DFT results

formula & case & functional & lowest Ag–O(carboxyl) Wiberg bond index & maximum bond order (Wiberg) between Ag and a coordinated carboxyl O \\
\hline
[Ag(C$_{2}$O$_{4}$)$_{2}$]3− in water & roughly T-shaped, singlet, ligand bound by 3 carboxyl O; ligand, in any protonation state: oxalate & ωB97M-V/SMD//B3LYP-D4 with no outer waters & 0.09 & 0.21 \\